Simulation summary

Compound & Case & Method & Remark & C_Q (e²qQ/h) of ⁶⁷Zn [MHz] \\
\hline
amorphous phase of InGaZnO$_{4}$ (270 K/ps quench) & Zn atom (bonded to 4 O; 3.30 Å from the defect) at an O vacancy holding one H (charge +1; as H on metal; the missing O was bonded to 2 In and 1 Ga; nearest metals Ga at 1.9 Å, In at 2.3 Å, In at 2.6 Å, Zn at 2.8 Å and In at 3.1 Å) & LAK on r2SCAN geometries & such values missed their lab check; a learned potential made the glass & 44.3 \\